DFT results

## ordered In0.4Ga0.6As in Imm2
DFT (r2SCAN) results
ΔH_f: -0.41 eV per atom

## Ga2NiPd in P4/mmm
DFT (PBEsol) results
elastic stiffness c13: 153.6 GPa
elastic stiffness c33: 189.4 GPa
elastic stiffness c44: 63.72 GPa
direction-averaged ω_p: 6.886 eV
unscreened plasma energy in the basal plane: 6.929 eV
Drude plasma energy ħω_p along the c axis: 6.800 eV

## InAg2Ti in P2/m
BEEF-vdW results
DOS near E_F (about ±0.2 eV): 0.745 states/eV per atom
Fermi-surface average of v_F: 3.154 10⁵ m/s

## Pd2CoFe3 in P4/mmm
MACE-MPA-0 (machine-learned potential) results
elastic stiffness c44: 99.34 GPa
polycrystalline Poisson's ratio ν (Hill average): 0.325
longitudinal sound velocity v_l (polycrystalline): 5.225 km/s
v_t (polycrystal): 2.663 km/s
elastic Debye temperature θ_D: 375.3 K

## PbSnSrTe3 in Imm2, lattice parameters set to CaSnPbTe3 values
DFT (PBEsol) results
remark: without LO-TO splitting
top zone-centre optical mode: 164 cm-1

## PtRh2Ir in I-4m2
TPSS results
remark: doubtful: it includes the strain energy of another functional's geometry
ΔH_f: 0.00 eV per atom

## cubic trisodium antimonide
hybrid DFT (HSE06) results
computed energy band gap: 1.12 eV
expt.: Na3Sb (hexagonal, P63/mmc): band gap 1.1 eV (n-type photocathode)

## CoSi in Pnma, +1% uniaxial strain along [010]
GFN1-xTB (tight binding) results
remark: doubtful: it relaxed to a cell whose proportions differ from the given one's by over 8%
strain energy: 0.225 meV atom⁻¹
uniaxial stress (+ tensile, − compressive): 0.616 GPa

## Cd5HgSe4Te2 in P3m1
r2SCAN+rVV10 results
ΔH_f: -0.55 eV per atom

## AuAgCo4Hf2 in I4/mmm
DFT-LDA results
remark: doubtful: it includes the strain energy of another functional's geometry
alloy formation enthalpy from the P4/mmm parent compounds HfCo2Au and HfCo2Ag: -1.428 meV atom⁻¹

## PbCd4Te2Se3 in Cm
hybrid DFT (HSE06) results
computed energy band gap: 1.98 eV

## ZnLiRbF6 in P312, uniaxial [0001] strain of -1.5%
hybrid DFT (HSE06) results
lowest zone-center optical phonon frequency (negative if imaginary): -442.4 cm-1

## Ga2Al2N3As in P3m1, at 10 GPa
PET-MAD-S 1.6 (machine-learned potential) results
lowest zone-center optical phonon frequency (negative if imaginary): 75.81 cm-1

## Ti2SSe3 in P-3m1
vdW-DF-cx results
lowest zone-center optical phonon frequency (negative if imaginary): 87.71 cm-1

## AlHf2C in R-3m
WC results
DOS near E_F (about ±0.2 eV): 0.291 states/eV per atom
Fermi-surface average of v_F: 5.460 10⁵ m/s

## PbCaSr2Te4 in P2/m, uniaxial [001] strain of +0.5%
hybrid DFT (HSE06) results
remark: without LO-TO splitting
top zone-centre optical mode: 174 cm-1

## Ga3Zn3Te2SeI3 in P31m
rVV10 results
atomic volume: 31.2 Å³ per atom

## SnZnAsSb in R3m
TM results
ΔH_f: -0.03 eV per atom

## InIrMn2 in F-43m
PET-OMat-S (machine-learned potential) results
remark: not the ground state
bulk elastic modulus: 186 GPa

## Al2GaP2As in P3m1
DFT (r2SCAN) results
computed minimum direct band gap: 2.048 eV

## δ-Ni2Al3
DFT (r2SCAN) results
remark: without LO-TO splitting
top zone-centre optical mode: 389 cm-1

## In3P2As in Pmm2
hybrid DFT (HSE06) results
computed energy band gap: 1.05 eV

## Al2Rh in Cmcm
DFT (PBEsol) results
computed energy band gap: 0.00 eV

## NaHgSbS4 in I-4
DFT-LDA results
ΔH_f: -0.39 eV per atom